Simulation summary

r²SCAN run on AuAgCaSr (Amm2, no. 38) finished: mean Bader basin volume (Sr) = 21.2 Å³, mean Bader basin volume (Ca) = 16.4 Å³, mean Bader basin volume (Ag) = 35.8 Å³, mean Bader basin volume (Au) = 39.4 Å³